DFT results

According to PBEsol, Pb2Pd (I4/mmm) has a theoretical Eg of 0.00 eV. In the lab, Pb2Pd (C16, I4/mcm) shows a band gap of 0 eV (a metal, no gap). At the HSEsol level, Mn2Sb2Te5 (P-3m1) (spins alternating (10-11) planes) shows a magnetic moment of 0.00 Bohr magnetons per atom.